Computed values

| Compound | Space group | System | Theory | Remark | Result |
|---|---|---|---|---|---|
| hydroxylated wurtzite ZnO(0001), with 5.6 bridging OH per nm² | - | ordered monolayer of the silanetriol C10H7F17O3Si (O-H* + R-Si(OH)3 → O-Si(OH)2R* + H2O, R = 1H,1H,2H,2H-perfluorodecyl), 2.22 molecules per nm², 2 per cell | BEEF-vdW on rev-vdW-DF2 geometries | this kind of calculation missed its lab check; the polar slab has an unscreened field; such changes were mostly too negative; the silanes aren't cross-linked; protons moved, so the layer isn't quite the equation's product; includes a rearrangement of the surface | vacuum level shift ΔE<sub>vac</sub> on coating, excluding band bending 2.51 eV |
| (-111)-oriented hydroxylated monoclinic HfO<sub>2</sub> with 2.3 terminal and 2.3 bridging OH per nm², after 4.6 per nm² of its OH were swapped for F | - | one impact of a neutral 25 eV Ar atom, incident along the normal, aimed at a point 0.1 Å from the highest Hf atom, on a line that passes 1.88 Å from F 0.6 Å above the top and 0.10 Å from Hf 0.4 Å below the top, slab at 0 K, depths below the host's highest atom, negative above it | r2SCAN molecular dynamics | the total energy wasn't well conserved; one trajectory, not a mean | E<sub>kin</sub>,slab(t = 1.2 fs) 0.00 eV; E<sub>kin</sub>,slab(t = 7.1 fs) 0.00 eV; E<sub>kin</sub>,slab(t = 13 fs) 0.00 eV; E<sub>kin</sub>,slab(t = 18.9 fs) 0.01 eV; E<sub>kin</sub>,slab(t = 24.9 fs) 0.22 eV; E<sub>kin</sub>,slab(t = 30 fs) 3.25 eV |
| Ag at the [1-210](20-21) STGB in hcp Ru (tilt axis [1-210], boundary plane (20-21)) | - | one solute atom per 0.72 nm² | GGA-PBEsol | only its sign in r2SCAN was checked against measurements | solute-induced change in the work of separation per solute atom in the Rice-Wang model, lowest-energy site on either fracture surface (negative = embrittling) -1.15 eV |
| monoclinic ZrO2 | P21/c | Al on Zr's site next to Ta on Zr's site, charge -1, spin 1/2, about C1 symmetry, nucleus: Al with 6 O at 1.86 to 2.12 Å, part of the defect, 3.77 Å from the atom with the most spin | HSE06 | the isotropic part lacks core polarization | ²⁷Al isotropic hyperfine coupling constant 2.92 MHz; ²⁷Al dipolar hyperfine coupling b (A<sub>∥</sub> = a<sub>iso</sub> + 2b) 0.42 MHz |
| a-Ga-Zn-O (cation ratio Ga:Zn = 1:2) | - | O atom (neighbours Zn at 1.87 Å (which has 3 O), Zn at 2.01 Å (4 O), Zn at 2.03 Å (3 O), Zn at 2.03 Å (5 O); 2.61 Å from the defect) at an O vacancy holding one H (charge +1; as H on metal; the missing O was bonded to 4 Zn; nearest metals Zn at 1.7 Å, Zn at 1.9 Å, Zn at 2.1 Å, Zn at 2.4 Å and Zn at 3.4 Å) | LAK ΔSCF on r2SCAN geometries | not checked against measurements; a learned potential made the glass; without the cell's charged background, about 0.2 eV higher per unit of positive charge | XPS chemical shift ΔE<sub>b</sub> of the O 1s level relative to its mean in the defect-free film 0.40 eV |
| non-crystalline Ga<sub>2</sub>O<sub>3</sub> | - | O atom (neighbours Ga at 1.86 Å (which has 4 O), Ga at 1.87 Å (4 O), Ga at 1.92 Å (4 O); 2.07 Å from the defect) at an O vacancy (charge +2; the missing O was bonded to 3 Ga; nearest metals Ga at 2.1 Å, Ga at 2.2 Å, Ga at 3.0 Å, Ga at 3.1 Å and Ga at 3.3 Å), 1 eV broadening, energy scale calibrated to ZnO's measured peak | LAK with a full core hole on r2SCAN geometries | not checked against measurements; a learned potential made the glass | absolute height of the 1st of 2 peaks in the oxygen K-edge absorption spectrum 1.37 Mb; absolute height of the 2nd of 2 peaks in the oxygen K-edge absorption spectrum 0.98 Mb |
| palladium diffusion along the coincidence-site-lattice interface between iridium (111) and titanium-terminated TiN(111) | - | matched at 16:13 surface cells, rotated by 13.9°, TiN strained by 0.8% and 0.8% | GGA-PBEsol | the same calculation in r2SCAN missed its lab check; an idealized interface; metastable, as the host can rebuild around the defect | segregation energy relative to the most stable site in bulk Ir (negative = favourable) -0.30 eV |
| reconstructed clean C54-TiSi<sub>2</sub>(001) after adsorption of 7.7 F per nm² | - | removal of one surface atom as TiF4(g), 1.57 nm² cell | rev-vdW-DF2//r2SCAN+rVV10 | not checked against measurements; a rebuilt layer, which a real surface needn't reach; an upper bound | lowest-energy removal cost among the sites examined, any ligands taken off the surface 2.81 eV |
| NH<sub>2</sub> on α-cristobalite SiO<sub>2</sub> (101) with 4.9 OCH<sub>3</sub> per square nanometre | - | coverage 0.61 per nm², reacted: split into CH4N (with CH3 from the surface, unbound) and H (on O), 1 N-H bond opened | HSE06-D3//r2SCAN+rVV10 | not checked against measurements; other products may be lower | reactive adsorption energy relative to the gas-phase molecule (negative = exothermic) -1.07 eV |
| Si-O bond breaking by HF<sub>2</sub>⁻(aq) in SiO<sub>2</sub> modeled as a Si(OH)<sub>3</sub>-OSi(OSiH<sub>3</sub>)<sub>3</sub> cluster | - | 3 further explicit waters, etchant at 1 mol/L, an alternative to the lowest path found, associative path | ωB97M-V/C-PCM//B3LYP-D4 | this method missed its lab check | Gibbs free energy barrier at 25 °C (largest rise from the reactants or any preceding minimum) 60.2 kJ/mol |
| Ru diffusion in bulk Ir | - | - | r²SCAN | this method missed its lab check; not relaxed in its magnetic state | vacancy-mediated migration barrier of substitutional Ru on Ir sites, as an Ru–vacancy pair 2.76 eV |
| short-circuited TiN(111)/HfO<sub>2</sub>(001)/TiN(111) capacitor with a polar Pca2_1 film and Ti-terminated electrodes | - | 8 cation planes thick, rock-salt TiN strained to fit the film, abrupt single-domain model, polarization counted from cubic fluorite, with 1/2 O removed and 1/2 N added for each outermost cation at its top interface | PBEsol on r2SCAN+rVV10 geometries | not checked against measurements; a band edge is near the Fermi level in r2SCAN+rVV10, so carriers may spill into the film; electrons in the film probably pin an interface's barrier; such voltages were far off in lab checks, mostly with the wrong sign | built-in potential V<sub>bi</sub> (n-type Schottky barrier at the top electrode minus that at the bottom, at D = 0) -0.19 V |